When a (010) slab of TiRu3Al2 (space group Cmmm) (12.7 Å film) is calculated with HSE06 (remark: doubtful: it includes the strain energy of another functional's geometry), the surface energy is 2.32 J/m2.
We ran HISS on a (11-20) slab of La2PtPd (space group R-3m) (6.3 Å film) (remark: doubtful: it includes the strain energy of another functional's geometry) and found that its surface energy is 1.01 J/m2.
We ran HSEsol on a (110) slab of η-Mn3N2 (space group I4/mmm) (5.9 Å film) (remark: not the ground state; doubtful: it includes the strain energy of another functional's geometry) and found that its surface energy is 0.80 J/m2.
When a (10-10) slab of Zr3CoNi2Al3 (space group P-62m) (5.9 Å film) is calculated with r2SCAN, the surface energy is 2.24 J/m2.
We ran LDA on a (110) slab of Ir2ZnAl (space group Fm-3m) (6.3 Å film) (remark: doubtful: it includes the strain energy of another functional's geometry) and found that its surface energy is 2.48 J/m2.
When a (11-20) slab of Ta2Nb2CN (space group P3m1) (9.3 Å film) is calculated with HSE06 (remark: doubtful: it includes the strain energy of another functional's geometry), the surface energy is 3.30 J/m2.
We ran r2SCAN on the (100) surface of BiVO4 (space group C2) (9.5 Å film) and found that its surface energy is 0.44 J/m2.
When a (0001) slab of hexagonal YH3O3 (7.0 Å film) is calculated with vdW-DF-cx (remark: doubtful: it includes the strain energy of another functional's geometry), the surface energy is 0.88 J/m2.
We ran SevenNet-l3i5 (machine-learned potential) on a (10-10) slab of HfRuGa (space group P-62m) (18.2 Å film) and found that its surface energy is 1.46 J/m2.
We ran MS2 on a (110) slab of ordered AgCl0.5Br0.5 (space group I-42d) (4.2 Å film) (remark: doubtful: it includes the strain energy of another functional's geometry) and found that its surface energy is 0.09 J/m2.
When the (010) surface of Lu2Pt (space group Pnma) (6.9 Å film) is calculated with r2SCAN+SOC (remark: doubtful: it includes the strain energy of another functional's geometry), the surface energy is 1.38 J/m2.
We ran vdW-DF-C09 on a (101) slab of CoSn2 (space group I4/mcm) (10.2 Å film) (remark: doubtful: it includes the strain energy of another functional's geometry) and found that its surface energy is 1.13 J/m2.
We ran PET-OMat-S (machine-learned potential) on a (100) slab of BaInP (space group Pnma) (11.4 Å film) and found that its surface energy is 0.64 J/m2.
We ran SevenNet-0+D3(BJ) (machine-learned potential) on a (010) slab of Li2S (space group Pnma) (9.4 Å film) and found that its surface energy is 0.85 J/m2.
We ran SG4 on a (110) slab of ZrCu2In (space group Fm-3m) (9.0 Å film) (remark: doubtful: it includes the strain energy of another functional's geometry) and found that its surface energy is 1.71 J/m2.
When a (100) slab of Au4Ag3In2 (space group C2/m) (8.8 Å film) is calculated with HSE06 (remark: doubtful: it includes the strain energy of another functional's geometry), the surface energy is 0.85 J/m2.
We ran r2SCAN+rVV10 on a (100) slab of MnPdNiGa (space group I-4m2) (9.5 Å film) and found that its surface energy is 1.96 J/m2.
We ran r2SCAN+SOC on a (110) slab of TiRh4Al5 (space group P4/mmm) (6.3 Å film) (remark: doubtful: it includes the strain energy of another functional's geometry) and found that its surface energy is 2.01 J/m2.
When a (100) slab of CsAlSe2 (space group C2/c) (10.6 Å film) is calculated with PBEsol, the surface energy is 0.20 J/m2.
When a (001) slab of TiNb2Si6 (space group C222) (6.6 Å film) is calculated with r2SCAN, the surface energy is 2.35 J/m2.
When a (11-20) slab of AgAl7 (space group R-3m) (7.2 Å film) is calculated with HSE06 (remark: doubtful: it includes the strain energy of another functional's geometry), the surface energy is 0.98 J/m2.
When a (010) slab of SnGeSeTe (space group R3m) (4.2 Å film) is calculated with r2SCAN (remark: doubtful: it includes the strain energy of another functional's geometry), the surface energy is 0.16 J/m2.
We ran N12 on a (100) slab of BaGa3Al (space group I4mm) (6.8 Å film) (remark: doubtful: it includes the strain energy of another functional's geometry) and found that its surface energy is 0.86 J/m2.
When a (110) slab of BeZnS2 (space group Pmn21) (9.7 Å film) is calculated with r2SCAN, the surface energy is 1.15 J/m2.